PrH3 [Pnnm], (111) surface by r²SCAN -> specific surface energy 0.74 J/m²
AlTa3N6 [C2/m] by r2SCAN+rVV10 -> formation energy -1.32 eV atom⁻¹